First-principles data

Q: What does HSE06 give for ZrAlMnO5 (P21/c)?
A: The calculated least direct gap is 2.72 eV and the density is 5.15 g/cm³.

Task: estimate the r²SCAN+D4 result for GeAs4Te7 (P-3m1).
Answer: energy of formation 0.01 eV/atom

Q: What does r²SCAN+rVV10 give for Ca2TeBr2 (P-3m1)?
A: The density is 3.79 g/cm³, the energy above competing phases is 11 meV/atom and the cohesive energy is 4.12 eV/atom.

Task: estimate the HSE06 result for Li5AsH2 (Cmmm).
Answer: calculated band gap 0.94 eV

Task: estimate the r2SCAN result for cristobalite-type BAsO4 (I-4).
Answer: density 3.63 g/cm³, energy above competing phases -60 meV/atom and cohesive energy 5.23 eV/atom
In the lab, it shows a density of 3.642 g/cm³ (tetragonal, calculated from X-ray cell).

Task: estimate the r2SCAN result for RuAl2Si (P63/mmc).
Answer: calculated band gap 0.00 eV

Task: estimate the r2SCAN result for the (11-20) ordered KGe0.5Si0.5B3 surface (R3m).
Answer: work function 3.74 eV

Task: estimate the PET-MAD, harmonic, on a structure that the potential relaxed and DFT didn't result for La2Ge2VN5 (P-421m).
Answer: lowest optical phonon at Γ (negative if imaginary) by a learned potential 77 cm⁻¹, highest phonon at Γ without the LO shift by a learned potential 841 cm⁻¹, lowest phonon among the waves that double the cell (negative if imaginary) by a learned potential 48 cm⁻¹, most imaginary phonon (negative, or 0 if there is none) by a learned potential 0 cm⁻¹, top of the phonon spectrum by a learned potential 842 cm⁻¹ and mean phonon frequency by a learned potential 342 cm⁻¹